First-principles data

formula; case; method; remark; binding energy of F relative to interstitial F at 5.5 Å into the amorphous HfO₂, positive for bound, EF at the a-InGaZnO₄ VBM [eV]; binding energy relative to interstitial F 5.5 Å into amorphous HfO₂, bound positive, midgap Fermi level of amorphous InGaZnO₄ [eV]; F binding energy relative to interstitial F 5.5 Å into a-HfO₂, positive if bound, EF at the CBM of a-InGaZnO₄ [eV]
O vacancy with added F near the amorphous HfO₂/amorphous InGaZnO₄ interface; 5.7 angstroms inside the HfO₂ (amorphous) from interface 1; r2SCAN; "one site in one model; a lower structure may be missing; not checked against measurements"; -0.64; 0.87; 1.23